- Ti3SiO8 [Cmmm, orthorhombic], +3.6% shear strain between [010] and [100]: SevenNet-l3i5+D3(BJ) (machine-learned potential) strain energy E_s 1.977 meV atom⁻¹, shear stress 1.813 GPa
- MgZnO2 [Cm, monoclinic], +1.5% uniaxial strain along [100], other dimensions held: PET-OMAD-S (machine-learned potential) strain energy E_s 1.472 meV atom⁻¹, stress along the uniaxial loading direction (positive for tension) 2.660 GPa
- CuSn [P6/mmm, hexagonal], -1.2% biaxial strain in the (0001) plane: SevenNet-0 (machine-learned potential) strain energy E_s 2.020 meV atom⁻¹, average in-plane stress (tensile positive) -1.440 GPa
- CdMgZn2Te4 [Pmm2], +4.5% uniaxial strain along [010]: DFT-PBE strain energy E_s 8.446 meV atom⁻¹, stress along the uniaxial loading direction (positive for tension) 1.880 GPa
- PtSSe, sheet, -0.8% biaxial strain in its plane: SevenNet-0 (machine-learned potential) strain energy E_s 0.703 meV atom⁻¹, avg. in-plane σ_2D (tension > 0) -0.359 N/m
- eta2-AlCu [C2/m, monoclinic], +4.5% uniaxial strain along [001]: EAM (force field) strain energy E_s 10.30 meV atom⁻¹, stress along the uniaxial loading direction (positive for tension) 5.495 GPa
- V6GaSi [Pm-3, cubic], +3% biaxial strain in the (001) plane, other dimensions held: DFT-PBE (remark: doubtful) strain energy E_s 27.87 meV atom⁻¹
- GeZrO4 [P21/m, monoclinic], +2% uniaxial strain along [010], other dimensions held: SevenNet-l3i5 (machine-learned potential) strain energy E_s 2.815 meV atom⁻¹, stress along the uniaxial loading direction (positive for tension) 3.647 GPa